First-principles data

HSE06 hybrid DFT predicts that Au7Ag (No. 225) has a density of states N(E) averaged over approximately EF ± 0.2 eV of 0.267 states/eV per atom.

DFT (PBEsol) gives Al3Co2Cu2 (No. 139) (under 3 GPa) (remark: doubtful: two programs disagree under PBEsol) a density of states N(E) averaged over approximately EF ± 0.2 eV of 0.634 states/eV per atom.

HSE06 hybrid DFT predicts that PtCu2Al (P4/mmm) has a density of states N(E) averaged over approximately EF ± 0.2 eV of 0.281 states/eV per atom and a mean Fermi speed of 8.956 10⁵ m/s.

DFT-LDA predicts that Ta2W2Ir (No. 139) has a density of states N(E) averaged over approximately EF ± 0.2 eV of 0.709 states/eV per atom.

r2SCAN-L gives Ca3ZnO (No. 221) a density of states N(E) averaged over approximately EF ± 0.2 eV of 0.593 states/eV per atom.

HSE06 hybrid DFT predicts that BaSbAs2 (No. 12) (+2.25% [010]/[100] shear strain) has a density of states N(E) averaged over approximately EF ± 0.2 eV of 0.021 states/eV per atom.

DFT (PBEsol) gives HfV2C2 (Immm) a density of states N(E) averaged over approximately EF ± 0.2 eV of 0.339 states/eV per atom, an isotropic shear modulus μ (Hill approximation) of 151.2 GPa, an E_VRH of 367.7 GPa, a ν_VRH of 0.216, a longitudinal sound velocity vl (polycrystalline) of 6.980 km s⁻¹ and a polycrystalline transverse sound velocity of 4.203 km s⁻¹.

DFT (PBEsol) predicts that MnNi3S4 (No. 215) has a density of states N(E) averaged over approximately EF ± 0.2 eV of 0.515 states/eV per atom, an isotropic shear modulus μ (Hill approximation) of 32.41 GPa, an E_VRH of 85.02 GPa, a stiffness matrix element C11 of 148.1 GPa, a stiffness matrix element C12 of 38.84 GPa and a stiffness matrix element C44 of 22.53 GPa.